Calculated properties

LaNi4Zn in P-6m2 by r²SCAN → DOS at EF 0.67 per eV per atom
SbBO₃ in Cc by r2SCAN+rVV10 → number of electrons in occupied 5s states per Sb atom 1.6, centroid of the occupied Sb 5s PDOS (E_VBM = 0) -5.74 eV, number of electrons in occupied 5p states per Sb atom 1.4, centroid of the occupied Sb 5p PDOS (E_VBM = 0) -4.04 eV, number of electrons in occupied 2p states per B atom 1.1, centroid of the occupied B 2p PDOS (E_VBM = 0) -5.29 eV
RbLiPbSe2 in C2/m by r2SCAN+rVV10 shifted to the HSE06 gap → calculated absorption edge offset above Eg 0.16 eV, energy at which direct absorption first reaches 10 per micrometre 3.14 eV, absorption coefficient at 589 nm from direct transitions 0.00 per μm, photovoltaic efficiency limit of a 0.5 μm film from direct optical transitions 15.9 %
Sr5Sb3 in P63/mcm by r2SCAN+rVV10 → D(EF) with spin-orbit interaction 0.04 per eV per atom
CrPt5As in P4/mmm by r²SCAN → ρ 16.6 g/cm3
Ir₅MoZr₆ in Cmmm by r²SCAN → heat of formation -0.8 eV atom⁻¹
Al₂Zn₂MgBa in P3̄m1 by r²SCAN → average net Bader charge per Ba atom 1.15 e, average net Bader charge per Mg atom 1.55 e, average net Bader charge per Zn atom -1.40 e, average net Bader charge per Al atom 0.05 e
Lu₂CI₂ in P3̄m1 by r2SCAN shifted to the HSE06 gap+SOC → long-wavelength refractive index 2.79, high-frequency dielectric constant 7.79, 589 nm refractive index 3.02, Δn(λ → ∞) 0.276, optical anisotropy Δn (589 nm) 0.179, energy at which direct absorption first reaches 1 per micrometre 1.73 eV
IrCoY in Imma by r²SCAN → average net Bader charge per Y atom 1.63 e, average net Bader charge per Co atom -0.16 e, average net Bader charge per Ir atom -1.46 e
NH₄NaSO₄·2H₂O in P2₁2₁2₁ by r2SCAN+rVV10 → m*_DOS (electrons) 0.55 m0, 300 K effective density of conduction-band states NC 1e+19 cm^-3, energy offset of the second conduction band from the first 0.75 eV, mh 26 m0, hole density-of-states effective mass 16 m0, hole effective density of states (Nv) at 300 K 1.6e+21 cm^-3
Rh₄BaSi₄ in I4/m by r²SCAN → resistivity × MFP, worst axis 29.4 ×10⁻¹⁶ Ω m²
Pt₄Ca₅Li₄ in I4/m by r²SCAN → number of interstitial electrons per formula unit 0.09